orthorhombic TaMo2VSi4 (space group Pmm2, no. 25)
functional: r²SCAN+D3(BJ)+SOC
remark: doubtful: it includes the strain energy of another functional's geometry
formation energy per atom: -0.26 eV per atom

Sn4GeS5 (space group I4)
functional: SevenNet-l3i5 (machine-learned potential)
volume: 24.5 Å³/atom

cubic HfPd2Sn (space group Fm-3m, no. 225), lattice fixed to that of LiPd2Sn
functional: BEEF-vdW
density of states within about 0.2 eV of the Fermi energy: 0.378 states/eV per atom
average band velocity magnitude at EF: 5.240 10⁵ m/s

SrCuO6I (space group P312), +1.5% uniaxial strain along [1-100]
functional: AM05
remark: doubtful
strain energy per atom: 0.029 meV/atom
applied uniaxial stress (σ > 0 for tension): 0.607 GPa

orthorhombic CaMgH2N2 (space group Pnnm, no. 58)
functional: RPA@r²SCAN
formation energy per atom: -0.65 eV per atom

orthorhombic CdPb3S3Se (space group Pmmm, no. 47)
functional: r²SCAN
formation energy per atom: -0.66 eV per atom

tetragonal In2Al2AsBi3 (space group P-4m2, no. 115)
functional: HSE06
theoretical electronic band gap: 0.00 eV

hexagonal zinc monoxide (space group P6_3mc, no. 186), -1% biaxial strain parallel to (11-20)
functional: r²SCAN+D4
strain energy per atom: 1.333 meV/atom
mean in-plane stress (negative in compression): -1.797 GPa

tetragonal BeZnGe2Bi4 (space group I-4, no. 82)
functional: HSE06
theoretical electronic band gap: 0.00 eV

tetragonal LiAgGa2S4 (space group I-42m, no. 121), (001) plane strained biaxially by +2.4%, remaining dimensions unchanged
functional: GGA-PBEsol
lowest zone-centre optic mode frequency (negative when imaginary): 60.35 cm-1

TaAl (space group I41/amd)
functional: HSE06
remark: doubtful: it includes the strain energy of another functional's geometry
formation energy per atom: -0.26 eV per atom
measured: TaAl (phase not stated): formation enthalpy -19.2 kcal/mol, or -0.416 eV/atom (298 K)

orthorhombic Pb2AlTaO6 (space group Pmm2, no. 25)
functional: GGA-PBEsol
remark: doubtful
conduction-band effective mass: 0.41 m_0

Hg2SnGeAs4 (space group I-42m)
functional: SevenNet-0 (machine-learned potential)
formation energy per atom: 0.00 eV per atom

2H-niobium(IV) sulfide (space group P6_3/mmc, no. 194), -2.4% biaxial strain parallel to (0001)
functional: r²SCAN+D3(BJ)
a-axis length: 3.253 Å
c: 12.04 Å
mass density: 4.726 g cm⁻³
average distance from each atom to its closest neighbor: 2.453 Å
shortest Nb–neighbor distance in the first coordination shell: 2.453 Å
longest Nb bond length in the first coordination shell: 2.453 Å
measured: unstrained NbS2 (2H, P63/mmc): a = 3.31, c = 11.89 Å; unstrained NbS2 (hexagonal, P63/mmc): density 4.41 g/cm³

orthorhombic Mn2CoSn3 (space group Cmmm, no. 65)
functional: r²SCAN
formation energy per atom: -0.05 eV per atom

W2OF8 (space group C2/m)
functional: HISS
remark: doubtful: the cells may be in different spin or electronic states, so their differences needn't come from the stated change
theoretical electronic band gap: 1.61 eV

rhombohedral KZn2Cd2As3 (space group R-3m, no. 166)
functional: GGA-PBEsol
lowest zone-centre optic mode frequency (negative when imaginary): -31.25 cm-1

monoclinic LaYTa2O8 (space group P2, no. 3), +1.2% biaxial strain parallel to (001)
functional: r²SCAN+D3(BJ)
mean electronic dielectric constant ε∞: 4.307
polarization-averaged long-wavelength refractive index: 2.075

tetragonal Pd2CuIn (space group P4/mmm, no. 123)
functional: r²SCAN
θD from elastic constants: 312.4 K

trigonal Cu3Ir4Sn2 (space group P-3m1, no. 164), lattice fixed to that of Cu3Ir4Ge2
functional: HSE06
density of states within about 0.2 eV of the Fermi energy: 0.369 states/eV per atom

tetragonal ordered SrCdSi0.25Ge0.75 (space group I4mm, no. 107), lattice fixed to that of Ca4Cd4SiGe3
functional: SevenNet-0 (machine-learned potential)
lowest zone-centre optic mode frequency (negative when imaginary): 48.70 cm-1

ZrRuAl (space group P-62m)
functional: GGA-PBEsol
formation energy per atom: -0.61 eV per atom

half-Heusler TiIrAs (space group F-43m, no. 216)
functional: HSE06
theoretical min. direct gap: 1.563 eV

rhombohedral ordered In0.2Ga0.8P (space group R3m, no. 160), uniaxial [0001] strain of +2%
functional: GGA-PBEsol
remark: doubtful
static k value: 13.4

NaTlFe2S4 (space group C2)
functional: r²SCAN
remark: doubtful: it relaxed to a cell whose proportions differ from the given one's by over 8%
formation energy per atom: -0.74 eV per atom

tetragonal FeIr4Ge3 (space group P4/mmm, no. 123)
functional: rev-vdW-DF2
remark: doubtful: it includes the strain energy of another functional's geometry
formation energy per atom: 0.03 eV per atom

tetragonal CdHg2S3 (space group I-4m2, no. 119)
functional: GGA-PBEsol
remark: without LO-TO splitting
ω_max(Γ): 274 cm-1

tetragonal BaAu2O4 (space group I4_1/a, no. 88)
functional: r²SCAN+D3(BJ)-ATM
remark: without LO-TO splitting
ω_max(Γ): 628 cm-1

tetragonal YCu2Ga2 (space group I4/mmm, no. 139)
functional: N12
volume: 16.6 Å³/atom

PtLi3 (space group Pmmm)
functional: LDA (VWN)
density of states within about 0.2 eV of the Fermi energy: 0.326 states/eV per atom
average band velocity magnitude at EF: 6.508 10⁵ m/s

hexagonal Hf2TiMnAl3 (space group P6mm, no. 183), uniaxial [11-20] strain of +2%
functional: r²SCAN+rVV10
remark: doubtful
density of states within about 0.2 eV of the Fermi energy: 0.465 states/eV per atom
spin polarization P close to the Fermi level: 36.69 %
largest on-site spin moment: 3.407 Bohr magnetons
strain energy per atom: 3.615 meV/atom
applied uniaxial stress (σ > 0 for tension): 3.362 GPa

monoclinic ordered Hg0.5Zn0.5Se0.75Te0.25 (space group Cm, no. 8), -2.4% biaxial strain parallel to (001)
functional: GGA-PBEsol
lowest zone-centre optic mode frequency (negative when imaginary): 18.47 cm-1